{"formula": "gaseous MoF5(SH)", "case": "name: pentafluoro(sulfanyl)molybdenum", "xc": "ωB97X-D3(BJ)", "center-to-ligand d_min(Mo–F) [Å]": 1.823, "longest Mo–F distance from the central atom to a ligand [Å]": 1.846, "Mo–S distance [Å]": 2.315, "smallest fluorine–molybdenum–fluorine angle [°]": 84, "maximum F-Mo-F angle [°]": 162, "smallest angle subtended at molybdenum by its fluorine and sulfur neighbours [°]": 81}